B3LYP-D4/C-PCM gives the first transition state in the aqueous cleavage of the B-O bond of B(OH)2-OPO(OH)2 (a cluster model of borophosphosilicate glass) by acid hydrolysis with H3O⁺ (3 further explicit waters, etchant at 1 mol/L, associative path; at this point: B-O forms) a boron–oxygen separation along the bond to the leaving group of 1.411 Å, an imaginary frequency (absolute value) of 183 1/cm, a bond-forming B–O distance of 2.123 Å and an angle θ between the incipient bond and the bond to the leaving group (LG) of 95 °. LDA on r2SCAN+rVV10 geometries gives a polar o-phase (Pca21) ZrO2 (001) film with 6 layers of metal ions and vacuum on both sides (polarization along c, 1 F⁻ adsorbed on the positive surface and 1 H⁺ on the negative surface per 27 Å² cell) (remark: not checked against measurements; rough, as the bare film leaves this phase) a formation energy per pair of surface charges from the clean film and HF (negative when energetically favoured) of -2.432 eV. PBE0-D3(BJ) predicts that the gas-phase reaction Ge(NEt2)2 → GeH(NEt2) + EtN=CHMe has an imaginary frequency of the transition state (absolute value) of 666 1/cm, an interatomic distance between carbon and hydrogen in the transition state, for the bond that breaks of 1.689 Å, an interatomic distance between germanium and nitrogen in the transition state, for the bond that breaks of 2.099 Å and an interatomic distance between germanium and hydrogen in the transition state, for the bond that forms of 1.693 Å. r2SCAN ΔSCF on r2SCAN+rVV10 geometries gives a surface Mo atom (bonded to 2 O and 10 Mo, and to Cl of the adsorbate; 1.1 Å below the adsorbate-free surface's top heavy atom) beside reacted SiMe3Cl (split into C3H9Si (on O) and Cl (on Mo)) on Mo(110), with half a layer of O in threefold hollows (2×1) (coverage 0.89 per nm²) (remark: its lab check passed, but had no case like this; other products may be lower) an E_B(Mo 3d5/2) (E_F = 0, calibrated to one experimental line) of 228.30 eV, a Mo 3d5/2 chemical shift referenced to the substrate's own Mo 3d5/2 line of 0.41 eV, a Mo 3d5/2 initial-state shift vs. the substrate line of 0.54 eV and a Mo 3d5/2 XPS shift due to final-state effects, measured from the substrate's own peak of -0.13 eV. HSE06 gives a substitutional aluminum impurity at the tin site in rutile tin(IV) oxide (charge +1, spin 1, about C1 symmetry, nucleus: O with 1 Al at 2.09 Å and 2 Sn at 2.21 to 2.23 Å, with the most spin, mean of 2 alike) a ¹⁷O isotropic hyperfine coupling constant of -27.0 MHz, an anisotropic ¹⁷O hyperfine coupling constant b (A∥ = a + 2b) of -65.2 MHz, an eQV_zz/h at the ¹⁷O nucleus of -13.3 MHz, an asymmetry parameter of the electric-field-gradient (EFG) tensor of 0.09, a local spin population from Voronoi analysis of 0.904 electrons and a s-orbital spin population in the atom's PAW sphere of 0.013 electrons. r2SCAN+rVV10 gives one Cl2 molecule in a-SiC:H with 42 at.% H (modeled as Si40C44H60) (most stable location in one simulation box, center-to-nearest-atom distance in undisturbed glass: 2.26 Å, shortest contact: Cl···H 2.22 Å) (remark: not checked against measurements; the glass is a bond-switching model; for the intact gas, which may also react with the glass) an incorporation energy E_inc (free-gas reference, negative means bound) of 0.48 eV and a zero-point energy (ZPE) contribution to the energy of solution of 0.04 eV. HSE06 predicts that a vacancy of C next to a vacancy of C in 4H-SiC (P63mc) (4H polytype, charge -1, spin 1/2, on the quasi-cubic site of C and the quasi-cubic site of C, about C1 symmetry, nucleus: C with 4 Si at 1.86 to 1.89 Å, 4.79 Å from the atom with the most spin) has an isotropic ¹³C hyperfine coupling constant of 22.0 MHz, a b(¹³C) (where A∥ = a + 2b) of 2.65 MHz, a local spin population from Voronoi analysis of 0.030 electrons, a s-orbital spin population in the atom's PAW sphere of 0.003 electrons and a l = 1 component of the spin population in the atom's PAW sphere of 0.013 electrons. LAK gives intermetallic LuCu2 (Imma) (relaxed using the r2SCAN functional, a the shortest axis and c the longest) a specific Sharvin conductance, (111) plane of 0.739 ×10¹⁵ S/m². ωB97X-D3(BJ) predicts that the gas-phase ligand exchange RhCl3 + Al(C2H5)3 → Rh(C2H5)Cl2 + Al(C2H5)2Cl has a r(Al–Cl) for the bond formed in the second product of 2.11 Å, a Mayer bond order of the new Al-Cl bond in the second product of 1.14 and a Hirshfeld partial charge q(Al) in the second product of 0.56 e. transition-state theory on optB88-vdW//r2SCAN+rVV10 predicts that the reaction benzotriazole → C6H4N3* + H* (by N-H scission) on a-HfO2 with a surface OH coverage of 6.7 per nm² (surface cell area 1.19 nm², p = 10 Pa) (remark: r2SCAN+rVV10 missed its lab check on sticking probabilities; one patch of a glass that a learned potential made; the product can fall back, so it assumes a further step that takes 1 s) has a log10 of the site-normalized net reaction rate in s⁻¹ at 150 °C, with competing channels neglected of -1.7, a log10 of the site-normalized net reaction rate in s⁻¹ at 250 °C, with competing channels neglected of -1.7, a log10 of the site-normalized net reaction rate in s⁻¹ at 350 °C, with competing channels neglected of -3.4 and a log10 of the site-normalized net reaction rate in s⁻¹ at 450 °C, with competing channels neglected of -5.0. r2SCAN gives interstitial O solute at the Σ9 symmetric tilt grain boundary with boundary plane (221) and tilt axis [1-10] in the CsCl-type phase of RuAl (1.25 solutes per nm² of boundary) a d_min(O-Al) of 1.85 Å, a d_min(O-Ru) of 2.11 Å, a net atomic charge of the O solute from Bader analysis of -1.44 e and a dilation normal to the GB plane relative to the clean GB of 0.06 Å. r2SCAN + T-matrix and Boltzmann transport predicts that a substitutional hafnium impurity at the gallium site in gallium monoarsenide (GaAs) (1E20 defects/cc, defect charge +1, free-carrier scattering off) (remark: this method missed its lab check on dopants that give free carriers; the defect's scattering is probably a little low) has a lattice thermal conductivity κ_L at 300 K including only the force-constant perturbation of the defect of 27.0 W/(m·K). a mean-field microkinetic model on rev-vdW-DF2 (worse than guessing on published processes) gives (EtCp)Ir(CO)₂-based thermal Ir ALD on the Ir(111) substrate with CH3OH as counter-reactant (doses: 10 Pa for 2 s then 100 Pa for 10 s, with 5 s purges) (remark: this model missed its lab check; the precursor already loosens a ligand as it lands; the model has no sink for the precursor's carbon, so any that stays limits growth; by-products leave only because the model's crowding weakens their binding; self-limited growth, with solid C favoured; growth that counts as self-limited may still rise with the dose) a net growth per cycle (GPC) of Ir at 300 °C of 3.6 atoms/nm². r2SCAN+rVV10 gives the reaction [C4H9O3P]H* + MoCl5 → [C4H9O3P]MoCl4* + HCl at a full inhibitor layer of butylphosphonic acid (bound by BuPO3H2 → PC4H10O3* + ½ H2; 5.6 per nm²) on bare TiN(100) surface (1.78 nm² periodic slab model) (remark: not checked against measurements; from a constrained structure, not a true saddle; the adsorbed precursor is ionized, so this holds only at about one per cell) an E_TS − E_IS, with the adsorbed state as initial state (IS) of 6.14 eV. r2SCAN-D4//ωB97X-D3(BJ) gives the gas-phase ion-pair formation e⁻ + EtCHO → CH2CH2CHO⁺ (much stretched) + H⁻ + e⁻ (parent molecule: propanal) (remark: not checked against measurements; DFT may falsely share the charge between the ion's pieces) an E_th (thermochemical, 0 K) of 11.62 eV. optB88-vdW//rev-vdW-DF2 predicts that AlCl3F adsorbed on Al-terminated Al3Ta(110) (remark: the same calculation in rev-vdW-DF2 missed its lab check) has an E_f (vs. Al(s), HCl(g), HF(g), H2(g)) of -7.52 eV. detailed balance with unit sticking on rev-vdW-DF2 predicts that CHF3_ads on rhodium (111) (remark: this method missed its lab check on binding energies) has a desorption rate constant at 200 °C, log10(k/s⁻¹) of 13.3, a desorption rate constant at 300 °C, log10(k/s⁻¹) of 13.5 and a desorption rate constant at 400 °C, log10(k/s⁻¹) of 13.5. transition-state theory on r2SCAN+rVV10 gives the reaction Si-O + H2 → Si-H + H-O of one molecule with one Si-O bond in a-Si2N2O (local geometry of one 1.68 Å bond selected for low product-state energy: target Si linked to 3 O and 1 N, outgoing O to 2 Si with a bridging angle of 89°) (remark: not checked against measurements; a learned potential made the glass; may be several orders of magnitude too high; no tunnelling or back reaction) a base-10 logarithm of the unimolecular rate constant in s⁻¹ for reaction of the pre-reactive complex at 25 °C of -21.0 and a log10(r/s⁻¹) for the per-bond rate r at 25 °C and an equilibrium gas pressure of 1 bar of -33.6. B3LYP-D4/C-PCM gives transition state 2 of the Si(OH)3-NH2 + HF2⁻ reaction in water (Si-N cleavage, silicon nitride cluster model) (3 further explicit waters, etchant at 1 mol/L, associative path; at this point: Si-N breaks) a silicon–nitrogen separation along the bond to the leaving group of 2.556 Å and an imaginary frequency (absolute value) of 72 1/cm. HSE06 on r2SCAN geometries predicts that an O vacancy (charge +1; the missing O was bonded to 1 Ga and 3 Zn; nearest metals Ga at 1.8 Å, Zn at 2.5 Å, Zn at 2.5 Å, Zn at 2.7 Å and Zn at 3.7 Å) in amorphous InGaZnO4 with a low mass density of 5.24 g cm⁻³ (remark: not checked against measurements; a learned potential made the glass; this form is never the stable one in HSE06) has an rms width of the whole ESR spectrum from In, Ga and H hyperfine coupling of 106.7 mT, a root-mean-square width of the entire electron spin resonance spectrum arising from indium, gallium and hydrogen hyperfine interactions (neglecting the nucleus that broadens it most) of 9.6 mT and a spin participation ratio (as a fraction of a cell of about 170 atoms) of 0.022. ωB97X-D3(BJ) gives gaseous MoCp(allyl)⁺ (quartet, cation of: (allyl)(cyclopentadienyl)molybdenum) (remark: a ground state's spin is unsure) a Hirshfeld partial charge on molybdenum of 0.65 e, a Hirshfeld fragment charge of Cp of 0.24 e, a net Hirshfeld charge on the allyl ligand of 0.11 e, a Mo Hirshfeld spin population of 2.62, a Hirshfeld spin on Cp of 0.20 and a Hirshfeld spin population on the allyl ligand of 0.18. PBE0-D3(BJ)//ωB97X-D3(BJ) gives the gas-phase ion-pair formation e⁻ + MoCl5(SMe) → MoCl5⁻ + SMe⁺ + e⁻ (remark: not checked against measurements) an E_th (thermochemical, 0 K) of 5.87 eV. r2SCAN gives P at the Ru(0001)/TiN(111) coincidence interface with N-terminated TiN (substituting at the most open Ru lattice site, areal density one solute per 1.01 nm², 16:13 cell matching, rotation angle 13.9°, TiN in-plane strains of 0.3% and 0.3%) (remark: not checked against measurements; an idealized interface, with no sites tried inside the TiN) a segregation energy ΔE_seg from a bulk Ru substitutional site (negative if bound) of -0.23 eV. detailed balance with unit sticking on optB88-vdW//rev-vdW-DF2 gives C2H2 adsorbed on the Si/Ti termination of Ti5Si3(0001) (remark: the same calculation in rev-vdW-DF2 missed its lab check on binding energies; the program warned about an electronic state) a desorption rate constant at 200 °C, log10(k/s⁻¹) of -27.4, a desorption rate constant at 300 °C, log10(k/s⁻¹) of -19.6 and a desorption rate constant at 400 °C, log10(k/s⁻¹) of -14.2.